Calculated properties

| Formula | System | Theory | Remark | O 1s chemical shift in binding energy, referenced to the average of all O sites in the defect-free film [eV] |
|---|---|---|---|---|
| amorphous InGaZnO4 of low density (5.24 g/cm³) | O atom (neighbours Ga at 1.81 Å (which has 4 O), Zn at 1.99 Å (4 O), Zn at 2.05 Å (4 O), Zn at 2.06 Å (3 O); 2.8 Å from the defect) at an O vacancy holding one H (charge +1; as H on metal; the missing O was bonded to 1 Ga and 2 Zn; nearest metals Ga at 1.9 Å, Zn at 2.1 Å, Zn at 2.2 Å, Zn at 3.0 Å and Ga at 3.0 Å) | HSE06 ΔSCF on r2SCAN geometries | not checked against measurements; a learned potential made the glass; includes a lasting rearrangement of the glass; without the cell's charged background, about 0.2 eV higher per unit of positive charge | 0.95 |